Computed values

- Dy2VAsO8 [I-4m2], 1 + 1 superlattice: PBEsol+U hole effective mass (harmonic mean over directions) 3.735 mₑ, largest atomic spin magnetic moment 4.925 μ_B
- MgAlGaSe4 [P222], 1 + 1 superlattice: WC (remark: doubtful) hole effective mass (harmonic mean over directions) 1.199 mₑ
- Ag4Si2TeSSe4 [Pmc21], 2 + 2 superlattice: DFT (r2SCAN) (remark: doubtful) hole effective mass (harmonic mean over directions) 0.563 mₑ
- Rb₂CuAuC₄ [P4/mmm], (1+1) SL: TASK (remark: doubtful) hole effective mass (harmonic mean over directions) 0.844 mₑ
- AgCuAlGaSe₂Te₂ [P2], (2+2) SL: DFT (r2SCAN) hole effective mass (harmonic mean over directions) 0.289 mₑ
- Tl₂K₂SeS [Pmc2₁], (1+1) SL: DFT (r2SCAN) hole effective mass (harmonic mean over directions) 1.523 mₑ
- RbScSeS [Pm], (3+3) SL: DFT (r2SCAN) (remark: doubtful) hole effective mass (harmonic mean over directions) 0.586 mₑ
- Cd₂TaN₃ [Cmc2₁]: hybrid DFT (HSE06) hole effective mass (harmonic mean over directions) 1.319 mₑ